Computed values

Cs2MgCdP2 (space group #115), Sb_Cd center, sublattice concentration 1/8 by rev-vdW-DF2 (remark: doubtful: it includes the strain energy of another functional's geometry) -> substitution energy 1.89 eV
La2Au3ZnGa4 (space group #115), Ge_Ga center (site 1 of 3), sublattice concentration 1/16 by r2SCAN+SOC (remark: doubtful: it includes the strain energy of another functional's geometry) -> substitution energy 0.35 eV
MgTi2Sn (space group #123), In_Mg center, sublattice concentration 1/8 by WC (remark: doubtful: it includes the strain energy of another functional's geometry) -> substitution energy -0.28 eV
Pb5S2SeTe2 (space group #5), Bi_S center (site 1 of 2), sublattice concentration 1/6 by DFT-HSE06 (remark: doubtful: it includes the strain energy of another functional's geometry) -> substitution energy 2.07 eV
La2Pd4AuSb3 (space group C222), Li substituting for Pd (site 2 of 3), 1 in 12 by DFT-r2SCAN (remark: doubtful: it includes the strain energy of another functional's geometry) -> substitution energy -0.18 eV
Ba6IrO2 (space group C2/m), Sr substituting for Ba (next to 3 O), 1 in 18 by DFT-PBEsol -> substitution energy 0.00 eV
Ge5Si (space group #4), N_Ge center (site 2 of 5), sublattice concentration 1/20 by PET-MAD-S 1.6 (machine-learned potential) -> substitution energy 1.30 eV
TiTaAl2 (space group P4/mmm), Ga substituting for Al, 1 in 16 by DFT-r2SCAN -> substitution energy 0.02 eV